Al3B5C (P-62m)
functional: DFT-PBE
shear modulus μ: 85 GPa
E: 217 GPa

cobalt oxyhydroxide (#58), NM calculation
functional: r2SCAN+U
shear modulus μ: 160 GPa
E: 398 GPa

W3Ba2K2O12 (#1)
functional: DFT (r2SCAN)
shear modulus μ: 13.8 GPa
E: 35.1 GPa

Cu2ZnGeSe4 (I-4)
functional: r2SCAN+rVV10
shear modulus μ: 30 GPa
E: 80 GPa

kesterite CZTS
functional: r2SCAN+rVV10
shear modulus μ: 32 GPa
E: 84 GPa

Cr3BC (#63)
functional: DFT (r2SCAN)
shear modulus μ: 168.3 GPa
E: 397 GPa

Ga6Cu2Co (#71)
functional: DFT (r2SCAN)
shear modulus μ: 38 GPa
E: 103 GPa

NbTi2Mg2N5 (#88), NM calculation
functional: DFT (r2SCAN)
shear modulus μ: 172 GPa
E: 417 GPa

Ti2HfN3Cl3 (#41)
functional: r2SCAN+rVV10
shear modulus μ: 22 GPa
E: 58 GPa

Tm3Pd4Ge4 (Immm)
functional: DFT-PBE
shear modulus μ: 57.8 GPa
E: 149 GPa

sodium tetrafluoroborate (#31)
functional: DFT (r2SCAN)
shear modulus μ: 11.4 GPa

GaLiGe (#186)
functional: DFT (r2SCAN)
shear modulus μ: 48 GPa
E: 114 GPa

PtKAs (#187)
functional: DFT (r2SCAN)
shear modulus μ: 15 GPa
E: 41 GPa

MgKP (#129)
functional: r2SCAN+rVV10
shear modulus μ: 22 GPa
E: 56 GPa

Ce5AsTe2F8 (#160)
functional: r2SCAN+U
shear modulus μ: 38 GPa
E: 99 GPa

CdCrO3(SO4) (P21)
functional: DFT (r2SCAN)
shear modulus μ: 13 GPa
E: 31 GPa

Ti3B8P6 (P-3m1)
functional: DFT-PBE
shear modulus μ: 102 GPa
E: 256 GPa

InRhTb (#189)
functional: DFT-PBE
shear modulus μ: 31 GPa
E: 84 GPa

RbGeIO6 (P312)
functional: r2SCAN+rVV10
shear modulus μ: 33 GPa
E: 85 GPa

Hg2O (P6122)
functional: r2SCAN+rVV10
shear modulus μ: 12 GPa
E: 32 GPa

Zn3Cs2S4 (#72)
functional: r2SCAN+rVV10
shear modulus μ: 21 GPa
E: 52 GPa

RhVGe (#62), NM calculation
functional: DFT (r2SCAN)
shear modulus μ: 76 GPa
E: 202 GPa

anyuiite (Pb2Au)
functional: DFT (r2SCAN)
shear modulus μ: 11 GPa
E: 32 GPa

ordered Ga0.5Al0.5BO3 (#5)
functional: DFT (r2SCAN)
shear modulus μ: 134 GPa
E: 334 GPa